Simulation summary

| crystal | case | method | remark | O 1s binding energy shift without final-state effects, relative to the O average in the defect-free film [eV] | initial-state chemical shift of the O 1s XPS binding energy from the same atom's defect-free value [eV] |
|---|---|---|---|---|---|
| a-In–Ga–Zn–O with cation ratio In:Ga:Zn = 5:1:6 | O atom (bonded to 1 In, 1 Ga and 1 Zn; 2.76 Å from the defect) at an O vacancy holding two H (charge 0; as two H on metals; the missing O was bonded to 4 Zn; nearest metals Zn at 1.9 Å, Zn at 1.9 Å, Zn at 1.9 Å, Zn at 2.2 Å and Ga at 3.5 Å) | r2SCAN meta-GGA | not checked against measurements; a learned potential made the glass; with the core hole its sign may differ | -0.27 | -0.14 |
| a-In–Ga–Zn–O with cation ratio In:Ga:Zn = 5:1:3 | O atom (bonded to 3 In and 1 Zn; 3.64 Å from the defect) at an O vacancy (charge +2; the missing O was bonded to 2 In and 2 Zn; nearest metals Zn at 2.4 Å, In at 2.6 Å, Zn at 2.6 Å, In at 2.7 Å and In at 3.3 Å) | r2SCAN meta-GGA | not checked against measurements; a learned potential made the glass; includes a lasting rearrangement of the glass; without the cell's charged background, about 0.2 eV higher per unit of positive charge; with the core hole its sign may differ | 0.23 | -0.29 |
| amorphous indium gallium oxide with an atomic In:Ga ratio of 3:1 | O atom (bonded to 4 In; 3.53 Å from the defect) at an O vacancy holding two H (charge +2; as one H on metal and a hydroxyl; the missing O was bonded to 3 In and 1 Ga; nearest metals Ga at 2.0 Å, In at 2.1 Å, In at 2.2 Å, In at 2.4 Å and In at 3.6 Å) | r2SCAN meta-GGA | not checked against measurements; a learned potential made the glass; without the cell's charged background, about 0.2 eV higher per unit of positive charge; with the core hole its sign may differ | 0.13 | 0.35 |
| amorphous gallium zinc oxide with an atomic Ga:Zn ratio of 5:1 | O atom (bonded to 3 Ga; 3.01 Å from the defect) at an O vacancy (charge 0; the missing O was bonded to 2 Ga and 1 Zn; nearest metals Zn at 1.6 Å, Ga at 1.7 Å, Ga at 1.7 Å, Ga at 3.2 Å and Ga at 3.7 Å) | r2SCAN meta-GGA | not checked against measurements; a learned potential made the glass; with the core hole its sign may differ | 0.17 | -0.03 |
| a-In–Ga–Zn–O with cation ratio In:Ga:Zn = 4:2:3 | O atom (bonded to 3 In and 1 Zn; 2.89 Å from the defect) at an O vacancy holding one H (charge -1; as H on metal; the missing O was bonded to 1 In, 1 Ga and 2 Zn; nearest metals Zn at 1.6 Å, Ga at 1.7 Å, Zn at 2.0 Å, In at 2.6 Å and Zn at 3.2 Å) | r2SCAN meta-GGA | not checked against measurements; a learned potential made the glass; it may ionize in a larger cell; metals trap two of the electrons, and in HSE06 such forms are almost never as stable as charge +1; without the cell's charged background, about 0.2 eV higher per unit of positive charge; with the core hole its sign may differ | -0.31 | -0.15 |
| amorphous In-Ga oxide (In:Ga = 1:5) | O atom (bonded to 1 In and 2 Ga; 3.18 Å from the defect) at an O vacancy (charge +2; the missing O was bonded to 2 In and 2 Ga; nearest metals Ga at 1.7 Å, Ga at 2.2 Å, In at 2.5 Å, In at 2.9 Å and Ga at 3.1 Å) | r2SCAN meta-GGA | not checked against measurements; a learned potential made the glass; includes a lasting rearrangement of the glass; without the cell's charged background, about 0.2 eV higher per unit of positive charge; with the core hole its sign may differ | -0.03 | 0.07 |
| amorphous indium gallium oxide with an atomic In:Ga ratio of 1:1 | O atom (bonded to 1 In and 3 Ga; 2.95 Å from the defect) at an O vacancy holding two H (charge +2; as one H on metal and a hydroxyl; the missing O was bonded to 3 Ga; nearest metals Ga at 1.9 Å, Ga at 2.0 Å, Ga at 2.4 Å, In at 3.3 Å and Ga at 3.3 Å) | r2SCAN meta-GGA | not checked against measurements; a learned potential made the glass; without the cell's charged background, about 0.2 eV higher per unit of positive charge; with the core hole its sign may differ | 0.20 | -0.21 |
| amorphous indium zinc oxide with an atomic In:Zn ratio of 2:1 | O atom (bonded to 1 In and 3 Zn; 3.19 Å from the defect) at interstitial H (charge -1; as a hydroxyl; nearest metals In at 2.4 Å, In at 2.6 Å, Zn at 2.7 Å, Zn at 2.7 Å and In at 2.8 Å) | r2SCAN meta-GGA | not checked against measurements; a learned potential made the glass; it may ionize in a larger cell; metals trap two of the electrons, and in HSE06 such forms are almost never as stable as charge +1; without the cell's charged background, about 0.2 eV higher per unit of positive charge; with the core hole its sign may differ | -0.03 | 0.05 |
| a-Ga₂O₃ | O atom (bonded to 3 Ga; 3.88 Å from the defect) at an O vacancy (charge +2; the missing O was bonded to 3 Ga; nearest metals Ga at 2.4 Å, Ga at 2.7 Å, Ga at 2.8 Å, Ga at 3.0 Å and Ga at 3.0 Å) | r2SCAN meta-GGA | not checked against measurements; a learned potential made the glass; without the cell's charged background, about 0.2 eV higher per unit of positive charge; with the core hole its sign may differ | 0.36 | 0.17 |
| amorphous In-Ga-Zn oxide (In:Ga:Zn = 2:1:2) | O atom (bonded to 1 In, 2 Ga and 1 Zn; 3.52 Å from the defect) at interstitial H (charge +1; as a hydroxyl; nearest metals Ga at 2.4 Å, Zn at 2.4 Å, Ga at 2.9 Å, Zn at 3.0 Å and In at 3.3 Å) | r2SCAN meta-GGA | not checked against measurements; a learned potential made the glass; without the cell's charged background, about 0.2 eV higher per unit of positive charge; with the core hole its sign may differ | 0.53 | -0.01 |
| amorphous gallium zinc oxide with an atomic Ga:Zn ratio of 1:1 | O atom (bonded to 3 Ga; 2.93 Å from the defect) at an O vacancy holding two H (charge 0; as two H on metals; the missing O was bonded to 2 Ga and 1 Zn; nearest metals Ga at 1.7 Å, Ga at 2.9 Å, Ga at 3.1 Å, Zn at 3.6 Å and Ga at 3.7 Å) | r2SCAN meta-GGA | not checked against measurements; a learned potential made the glass; includes a lasting rearrangement of the glass; with the core hole its sign may differ | 0.13 | -0.22 |
| amorphous indium zinc oxide with an atomic In:Zn ratio of 5:1 | O atom (bonded to 3 In and 1 Zn; 3.87 Å from the defect) at an O vacancy (charge +2; the missing O was bonded to 4 In; nearest metals In at 1.8 Å, In at 2.4 Å, In at 2.9 Å, In at 3.0 Å and Zn at 3.2 Å) | r2SCAN meta-GGA | not checked against measurements; a learned potential made the glass; without the cell's charged background, about 0.2 eV higher per unit of positive charge; with the core hole its sign may differ | 0.08 | 0.22 |